First-principles data

compound; symmetry; method; mean Bader effective charge QB of Ru [e]; mean Bader effective charge QB of I [e]; mean Bader effective charge QB of Br [e]
RuIBr2; Amm2; r2SCAN+rVV10; 0.70; -0.04; -0.33